DFT results

Formula  Symmetry  System  Method  D(E) averaged from about 0.2 eV below to about 0.2 eV above E$_{F}$ [states/eV per atom]
TiTa$_{2}$NbN$_{4}$  R3m, #160  at 8 GPa  LDA  0.423